First-principles data

Calculations on RbScTa2O6 in I-42m, no. 121 with DFT (PBEsol) yield a theoretical electronic band gap of 0.0 eV.

With r2SCAN meta-GGA, we obtain for ZrNb2MoN4 in P3m1 a V/N of 11 Å³ per atom.